compound	case	method	remark	energy relative to the wurtzite film [meV per formula unit]
(Mg, Ti) co-doped layered hexagonal AlN with 16.7% Mg and 16.7% Ti on the cation sites, layers held flat	in-plane cell vectors of the wurtzite phase's (0001) plane scaled by 0% biaxial strain, one special quasi-random Al32Mg8Ti8N48 cell	HSE06 on r2SCAN+rVV10 geometries	not checked against measurements	253.3
(Ca, Hf) co-doped layered hexagonal GaN with 8.33% Ca and 8.33% Hf on the cation sites, layers held flat	in-plane cell vectors of the wurtzite phase's (0001) plane scaled by 0% biaxial strain, one special quasi-random Ga40Ca4Hf4N48 cell	r2SCAN+rVV10	not checked against measurements	440.1